{"formula": "8H-SiC", "case": "substitutional Cu impurity at the Si site", "xc": "the study of a defect (r2SCAN, against HSE06's band edges)", "E_form (mid-gap Fermi level, growth conditions favoring the defect) [eV]": 4.65}
{"formula": "orthorhombic CdCr2SeS3", "sg": "Imm2", "xc": "HSE", "calculated energy band gap [eV]": 1.74}
{"formula": "hexagonal LuGaO3", "sg": "P63cm", "xc": "derived from a search for surface states (r2SCAN)", "bulk bandgap retention at the surface with a semilocal functional [%]": 95}
{"formula": "orthorhombic NbGaSi", "sg": "Cmcm", "xc": "r²SCAN", "elastic shear modulus [GPa]": 113, "modulus of elasticity [GPa]": 274}
{"formula": "Zr3Al", "sg": "Pm-3m", "case": "(111) surface", "xc": "r²SCAN", "remark": "on (111), O next to Zr, H to Al and Zr", "H2O dissociated-state energy with the fragments next to each other (r2SCAN meta-GGA) [eV]": -3.05}
{"formula": "hexagonal Ni5GeSi", "sg": "P63cm", "xc": "r²SCAN", "average volume per atom [Å³/atom]": 11.1}
{"formula": "SnTe5", "sg": "P-3m1", "case": "(01-11) surface", "xc": "r2SCAN+rVV10", "E_surf [J/m2]": 0.38}
{"formula": "TaRu2Pt", "sg": "P4/mmm", "xc": "r²SCAN", "formation energy [eV per atom]": -0.50}
{"formula": "rhombohedral Y2NiIr3", "sg": "R-3m", "case": "(02-21) surface, spin polarization neglected", "xc": "r²SCAN", "work function [eV]": 3.89}
{"formula": "Ag13Zn2", "sg": "P-1", "xc": "r2SCAN+rVV10", "elongation of the Wulff shape": 1.03, "equilibrium morphology flatness": 1.01, "surface area fraction of the dominant form on the equilibrium crystal shape [%]": 7, "Wulff-shape surface energy Σγ_hkl A_hkl/ΣA_hkl [J/m2]": 1.218, "formation energy of a 5 nm nanoparticle [eV per atom]": 0.197}
{"formula": "orthorhombic Nb15CdB16", "sg": "Cmm2", "xc": "r²SCAN", "magnetic moment [μB per atom]": 0.00}
{"formula": "tetragonal FeNi4Zn3", "sg": "P4/mmm", "case": "(001) surface", "xc": "RPBE", "H adsorption energy (RPBE) [eV]": -0.251, "CO adsorption energy using the revised PBE functional of Hammer, Hansen and Nørskov [eV]": -1.22, "RPBE adsorption energy of H relative to that of CO [eV]": 0.97}